Simulation summary

Calculations on lead substituting for tin (Pb_{Sn}) (site 2 of 2) in CaPd₁₂Sn₃ [#123] (1 in 6) with PBEsol yield a density of states within about 0.4 eV of the Fermi level of 0.558 states/eV per atom.

Calculations on Hf₄ZrSe₈Te₂ [#156] with rVV10 yield a density of states within about 0.4 eV of the Fermi level of 0.231 states/eV per atom.

With GAM, we obtain for tantalum substituting for germanium (Ta_{Ge}) in Sc₅Ge₃ [#193] (1 in 12) a density of states within about 0.4 eV of the Fermi level of 0.852 states/eV per atom.

Calculations on V substituting for Nb (site 2 of 3) in TaNb3N4 [Pmm2] (16.7% V) with r2SCAN yield a density of states within about 0.4 eV of the Fermi level of 0.211 states/eV per atom.

With PBEsol, we obtain for iron substituting for nickel (Fe_{Ni}) in TiCoNi₂ [#123] (1 in 16) a density of states within about 0.4 eV of the Fermi level of 0.819 states/eV per atom, a spin polarisation near the Fermi level of -38.06 %, a net spin moment of the cell of 7.845 μB and a largest spin moment on one atom of 1.949 μB.

Calculations on a neutral yttrium vacancy (V_{Y}) (next to 4 Ni and 4 Ru) in Y₄RuNi₃ [#123] (32-atom cell) with r2SCAN yield a density of states within about 0.4 eV of the Fermi level of 0.635 states/eV per atom.

Calculations on Mn6AlGa [P4/mmm] with LDA yield a density of states within about 0.4 eV of the Fermi level of 1.462 states/eV per atom, a spin polarisation near the Fermi level of 13.25 %, a largest spin moment on one atom of 0.769 μB, a magnetocrystalline anisotropy (positive for an easy axis) of -0.091 meV/atom, a magnetocrystalline anisotropy per volume (positive for an easy axis) of -1.296 MJ/m³ and an orbital moment of the most magnetic element of 0.008 μB.

With PBEsol, we obtain for neutral antisite germanium on the niobium sublattice (Ge_{Nb}) in CrSi2-type NbGe₂ (27-atom cell) a density of states within about 0.4 eV of the Fermi level of 0.364 states/eV per atom.

Calculations on Mo₂GaC MAX phase [#194] with LDA yield a density of states within about 0.4 eV of the Fermi level of 0.587 states/eV per atom.

With optPBE-vdW, we obtain for neutral antisite palladium on the vanadium sublattice (Pd_{V}) in VPd₂NiGe₂ [#115] (24-atom cell) a density of states within about 0.4 eV of the Fermi level of 0.769 states/eV per atom, a spin polarisation near the Fermi level of -6.91 %, a net spin moment of the cell of 6.142 μB and a largest spin moment on one atom of 1.506 μB.

With r2SCAN, we obtain for nitrogen substituting for oxygen (N_{O}) in fluorite-type AmO₂ (1 in 16) (remark: doubtful) a density of states within about 0.4 eV of the Fermi level of 0.648 states/eV per atom and a spin polarisation near the Fermi level of 100 %.

With HSE06, we obtain for GeSi₄C₂ [#8] a density of states within about 0.4 eV of the Fermi level of 0.133 states/eV per atom.

Calculations on neutral antisite silicon on the barium sublattice (Si_{Ba}) in trigonal BaSi₂ [#164] (27-atom cell) with r2SCAN yield a density of states within about 0.4 eV of the Fermi level of 0.287 states/eV per atom.

Calculations on Br substituting for Se in Hf5Se4 [I4/m] (1 in 12) with BEEF-vdW yield a density of states within about 0.4 eV of the Fermi level of 0.473 states/eV per atom.

With GFN1-xTB (tight binding), we obtain for iodine substituting for selenium (I_{Se}) in 2H-NbSe₂ [#194] (1 in 16) (remark: doubtful: the cells may differ in a second way, such as a distortion that only some of them made, so their differences needn't come from the stated change) a density of states within about 0.4 eV of the Fermi level of 1.004 states/eV per atom.

Calculations on titanium substituting for zirconium (Ti_{Zr}) (8-fold site) in Zr₅Pb₃Te [#193] (1 in 20) with r2SCAN+SOC yield a density of states within about 0.4 eV of the Fermi level of 0.484 states/eV per atom.

With PBEsol, we obtain for fluorine substituting for nitrogen (F_{N}) in Ta₂CN [#164] (1 in 8) a density of states within about 0.4 eV of the Fermi level of 0.432 states/eV per atom.

Calculations on scandium substituting for niobium (Sc_{Nb}) in A15 Nb₃In (1 in 24) with HSE06 yield a density of states within about 0.4 eV of the Fermi level of 0.870 states/eV per atom.

Calculations on phosphorus substituting for nitrogen (P_{N}) (site 3 of 3) in Nb₂W₅C₂N₅ [#187] (6.67% P) with PBEsol yield a density of states within about 0.4 eV of the Fermi level of 0.327 states/eV per atom.

Calculations on nitrogen substituting for carbon (N_{C}) in Y₂RuAgC [#123] (1 in 6) with r2SCAN yield a density of states within about 0.4 eV of the Fermi level of 0.409 states/eV per atom.

With mBEEF, we obtain for a neutral H interstitial in Ta2NbWS8 [P-6m2] (36-atom cell) a density of states within about 0.4 eV of the Fermi level of 0.420 states/eV per atom.

With LDA, we obtain for a neutral niobium vacancy (V_{Nb}) (site 4 of 5) in Nb₁₄WFe [#123] (32-atom cell) a density of states within about 0.4 eV of the Fermi level of 1.129 states/eV per atom, a spin polarisation near the Fermi level of -3.27 % and a largest spin moment on one atom of 0.976 μB.

Calculations on a neutral nitrogen vacancy (Vac_{N}) (site 4 of 6) in Hf₃Ti₂VN₆ [#156] (48-atom cell) with HSE06 (remark: doubtful: the cells may be in different spin or electronic states, so their differences needn't come from the stated change) yield a density of states within about 0.4 eV of the Fermi level of 0.278 states/eV per atom and a net spin moment of the cell of 6.67 μB.

Calculations on manganese substituting for titanium (Mn_{Ti}) in Ti₂Pd₂InGa [#187] (1 in 12) with MS1 yield a density of states within about 0.4 eV of the Fermi level of 0.589 states/eV per atom, a spin polarisation near the Fermi level of -1.68 %, a net spin moment of the cell of 3.943 μB and a largest spin moment on one atom of 3.991 μB.

Calculations on neutral antisite tantalum on the copper sublattice (Ta_{Cu}) in Ta₃Cu [#223] (32-atom cell) with HSE06 yield a density of states within about 0.4 eV of the Fermi level of 0.792 states/eV per atom.

Calculations on neutral antisite copper on the chromium sublattice (Cu_{Cr}) in CrCu₇ [#225] (32-atom cell) with r2SCAN yield a density of states within about 0.4 eV of the Fermi level of 0.322 states/eV per atom, a spin polarisation near the Fermi level of -7.82 %, a net spin moment of the cell of 12.63 μB and a largest spin moment on one atom of 3.556 μB.

With TASK, we obtain for TiPdGe [P31m] a density of states within about 0.4 eV of the Fermi level of 0.515 states/eV per atom.

With HSE06, we obtain for antimony substituting for iridium (Sb_{Ir}) in Y₂Ir₂O₇ [#227] (1 in 8) a density of states within about 0.4 eV of the Fermi level of 0.159 states/eV per atom.

With HSE12s, we obtain for a neutral aluminum vacancy (V_{Al}) in TiCoAl [#107] (27-atom cell) a density of states within about 0.4 eV of the Fermi level of 0.541 states/eV per atom.

With PBEsol, we obtain for neutral antisite silver on the tin sublattice (Ag_{Sn}) in Ag₄SnSe₅ [#87] (40-atom cell) a density of states within about 0.4 eV of the Fermi level of 0.478 states/eV per atom.

Calculations on SnZr₂STe₄Se [#8] with PBEsol yield a density of states within about 0.4 eV of the Fermi level of 0.461 states/eV per atom, a shear modulus (Hill average) of 12.02 GPa, a Young's modulus (Hill average) of 31.17 GPa, a highest zone-centre vibration of the computed cell of 290.1 cm⁻¹, a Poisson's ratio (Hill average) of 0.297 and a longitudinal speed of sound in a polycrystal of 2.615 km/s.

With SOGGA, we obtain for silver substituting for palladium (Ag_{Pd}) (next to 4 Cr and 8 Pd) in VCrPd₆ [#123] (1 in 24) a density of states within about 0.4 eV of the Fermi level of 0.988 states/eV per atom, a spin polarisation near the Fermi level of 57.71 %, a net spin moment of the cell of 14.96 μB and a largest spin moment on one atom of 3.112 μB.